{"compound": "ZnIn2SnAs4", "space_group": "No. 121", "system": "on the lattice of ZnIn2SnP4", "method": "rSCAN", "calculated band gap [eV]": 0.67}
{"compound": "RbScTe2", "space_group": "P63/mmc", "method": "DFT-HSE06", "calculated band gap [eV]": 1.67}
{"compound": "Tl2H2IBr3", "space_group": "No. 42", "method": "DFT-HSE06", "calculated band gap [eV]": 2.81}
{"compound": "Ca3SnSe4", "space_group": "No. 123", "system": "at 0.5 GPa", "method": "DFT-r2SCAN", "calculated band gap [eV]": 0.53}